Computed values

Within HSE06 on r²SCAN geometries, an O atom (bonded to 3 In at 2.07 to 2.12 Å) in a-InGaZnO4 at a low density of 5.24 g/cm³ (no defects, quench #1) (remark: such values missed their lab check; a learned potential made the glass) is found to have a quadrupole coupling C_Q of ¹⁷O of 5.05 MHz.